{"compound": "α-cristobalite SiO₂(101) slab with 4.9 single Si–OH groups per square nanometer of surface", "system": "reaction O-H* + B(OMe)3 → O-B(OMe)2* + MeOH (first ligand exchange), simulation box cross-sectional area: 1.63 nm2", "method": "transition-state theory on HSE06-D3(BJ)//r2SCAN+rVV10 with a CCSD(T) cluster correction", "remark": "r2SCAN+rVV10 missed its lab check on barriers", "log10 of the rate constant of crossing the barrier in s⁻¹ (from the adsorbed state, 100 °C)": -3.5, "log10 of the rate constant of crossing the barrier in s⁻¹ (from the adsorbed state, 200 °C)": -0.4, "log10 of the rate constant of crossing the barrier in s⁻¹ (from the adsorbed state, 300 °C)": 1.7, "log10 of the rate constant of crossing the barrier in s⁻¹ (from the adsorbed state, 400 °C)": 3.1}